First-principles data

r2SCAN+rVV10//rev-vdW-DF2 predicts that CH2CCHC* dissociation into CH2C* and CHC* on N-precovered Ir(111) (3.9 N/nm²) (1.03 nm² cell) (remark: not checked against measurements) has a reaction energy (each species adsorbed separately) of 0.36 eV.